DFT results

Within r2SCAN, MgAg2In3 in P-4m2 is found to have a net spin moment of 0.00 μ_B/atom.

Within r2SCAN, Ca$_2$Ga$_2$GeO$_7$ in P2$_1$, No. 4 is found to have a net spin moment of 0.00 μ_B/atom.

TiCo$_4$Al$_3$ in R$\bar{3}$m, No. 166 was studied in r2SCAN, where its net spin moment equals 0.00 μ_B/atom.

Mg3ZnO4 in Pm-3m was studied in r2SCAN+rVV10, where its net spin moment equals 0.00 μ_B/atom.

Within HSE06, Ca$_3$Sn$_2$N$_2$ in P2$_1$/m, No. 11 is found to have a net spin moment of 0.00 μ_B/atom.

Within r2SCAN+rVV10, Zr$_3$AlC$_2$ MAX phase is found to have a net spin moment of 0.00 μ_B/atom.

Sc3VO6 in R-3 was studied in r2SCAN+U (remark: the magnetic order is undecided), where its net spin moment equals 0.20 μ_B/atom.

Within r2SCAN, CuAl2-type Ta$_2$Ni in I4/mcm, No. 140 is found to have a net spin moment of 0.00 μ_B/atom.

SrPt$_2$As$_2$ in P2$_1$/c, No. 14 was studied in r2SCAN+rVV10, where its net spin moment equals 0.00 μ_B/atom.

Zr2Pd2Au in I4/mmm was studied in r2SCAN, where its net spin moment equals 0.00 μ_B/atom.

Within r2SCAN, CuAlGeTe4 in I-4 is found to have a net spin moment of 0.00 μ_B/atom.

ZrNi$_2$Zn$_3$ in Imm2, No. 44 was studied in r2SCAN, where its net spin moment equals 0.00 μ_B/atom.

Fe$_5$Al$_6$ in I4/mmm, No. 139 was studied in r2SCAN, where its net spin moment equals 0.00 μ_B/atom.

GdV$_2$O$_4$ in I4$_1$/amd, No. 141 was studied in r2SCAN (remark: the magnetic order is undecided), where its net spin moment equals 0.00 μ_B/atom.

Within r2SCAN+U, MnGe$_2$O$_6$ in P4$_2$/mnm, No. 136 is found to have a net spin moment of 0.33 μ_B/atom.

cristobalite-type BPO4 in I-4 was studied in r2SCAN0, where its net spin moment equals 0.00 μ_B/atom.